Computed values

Compound	Case	Theory	Remark	C_Q(¹⁷O) [MHz]
a-InGaZnO4 (low density, 4.75 g/cc)	O atom (bonded to 1 In and 2 Ga; 3.91 Å from the defect) at an O vacancy holding one H (charge -1; as H on metal; the missing O was bonded to 1 In and 3 Zn; nearest metals Zn at 1.7 Å, In at 2.0 Å, Zn at 2.3 Å, Zn at 3.1 Å and Zn at 3.2 Å)	HSE06 on r2SCAN geometries	such values missed their lab check; a learned potential made the glass; it may ionize in a larger cell; metals trap two of the electrons, and in HSE06 such forms are almost never as stable as charge +1	5.23
amorphous In-Ga-Zn oxide (In:Ga:Zn = 1:4:1)	O atom (bonded to 1 In, 2 Ga and 1 Zn; 3.27 Å from the defect) at an O vacancy (charge +2; the missing O was bonded to 1 In and 2 Ga; nearest metals Ga at 1.7 Å, Ga at 2.1 Å, In at 2.8 Å, Zn at 3.0 Å and Ga at 3.4 Å)	LAK on r2SCAN geometries	such values missed their lab check; a learned potential made the glass; the sign means little, as η is near 1	-2.26
In2O3 (amorphous)	O atom (bonded to 4 In; 3.37 Å from the defect) at an O vacancy holding one H (charge +1; as H on metal; the missing O was bonded to 3 In; nearest metals In at 2.2 Å, In at 2.2 Å, In at 2.3 Å, In at 3.8 Å and In at 3.8 Å)	HSE06 on r2SCAN geometries	such values missed their lab check; a learned potential made the glass	2.21
In-Ga-Zn oxide (amorphous, 5:1:3 metal atomic ratio)	O atom (bonded to 2 In and 1 Ga; 3.68 Å from the defect) at an O vacancy (charge 0; the missing O was bonded to 2 In, 1 Ga and 1 Zn; nearest metals Ga at 1.7 Å, Zn at 1.7 Å, In at 2.5 Å, In at 3.0 Å and Ga at 3.5 Å)	HSE06 on r2SCAN geometries	such values missed their lab check; a learned potential made the glass	5.18